DFT results

At the r2SCAN level, Co3Fe2V2 (space group R3m) shows a density of states within about 0.2 eV of the Fermi level of 0.992 states/eV per atom, a spin polarisation near the Fermi level of -31.63 % and a largest spin moment on one atom of 2.922 μB.
According to rVV10, carbon diselenide (space group Pa-3) has an energy relative to the Pnma structure of 6.23 meV/atom.
At the PBEsol level, Li2SiWO6 (space group R3) shows a lowest optical phonon at the zone centre (negative if imaginary) of 148.3 cm⁻¹, a mean electronic relative permittivity of 4.127, a long-wavelength refractive index (mean over directions) of 2.031 and a birefringence (extraordinary less ordinary index) of -0.324.
According to r2SCAN, Sr2CuO2Cl2 (space group I4/mmm) (+1% uniaxial strain along [110]) has a mean transverse strain of -0.298 %.